SrCu2O2 (I41/amd), +3% biaxial strain in the (001) plane by LDA → energy difference ΔE with respect to the unstrained lattice 8.227 meV/atom, direction-averaged in-plane stress σip (positive for tension) 3.006 GPa
W2MoN3 (P3m1), +2% biaxial strain in the (0001) plane by AM05 (remark: doubtful) → energy difference ΔE with respect to the unstrained lattice 11.87 meV/atom